Within PBE, HfSe₄Ti in P3̄m1, #164 is found to have a density of states N(E) averaged over approximately E_F ± 0.4 eV of 0.229 states/eV per atom.
Within PET-OMat-S (machine-learned potential), Ge(Al) in cubic AlN in F4̄3m, #216 (1 in 27) is found to have an energy of substitution of 2.54 eV.
In(Sn) (next to 2 S and 4 Se) in a sheet of GeSSe₅Sn₂ (16.7% In) was studied in revPBE+D3(BJ), where its calculated largest energy gap near the Fermi level equals 0.486 eV and its calculated energy gap between occupied and unoccupied states equals 0.000 eV.
In experiments on undoped In2O3 (Ia-3), the band gap is 2.62 eV (single crystal, indirect forbidden, optical absorption). Neutral V(O) (site 3 of 3) in In₂O₃ in R3m, #160 (35-atom cell) was studied in r2SCANh+D4, where its calculated largest energy gap near the Fermi level equals 1.089 eV and its calculated energy gap between occupied and unoccupied states equals 0.244 eV.
Within PBE+D4, a 2D sheet of Sb₂Te₃ in Pnma, #62 (2 layers) is found to have an ionisation energy of 4.58 eV.
In the lab, LiNbO3 (R3c) shows an electron affinity of 1.5 eV. the ilmenite-type LiNbO₃ (0001) surface (14.2 Å film) was studied in r2SCAN+rVV10, where its conduction band minimum below the vacuum level equals 2.56 eV.
A (010) film of WGeSi (about 8 Å thick ({001} on the underlying tetragonal axes)) was studied in r²SCAN, where its E_vac − E_F equals 4.40 eV.
Within r²SCAN, MoSi₄W in Cmmm, #65 (remark: doubtful: it includes the strain energy of another functional's geometry) is found to have a formation energy from the elements of -0.38 eV per atom.